First-principles data

Calculations on SrCuF6 (strontium copper fluoride) (P-1, no. 2) with r²SCAN + spin-orbit coupling yield a μ_orb of Cu (spins ∥ [1 0.61 0.82]) of 0.010 Bohr magnetons and a μ_orb of Cu (spins ∥ [1 −0.05 −0.90]) of 0.037 Bohr magnetons.
With r²SCAN + spin-orbit coupling, we obtain for Cr2RhIr intermetallic (Pmmm, no. 47) a local orbital moment on Cr for spin quantisation along the a axis of 0.023 Bohr magnetons and a m_orb(Cr) for M ∥ c of 0.025 Bohr magnetons.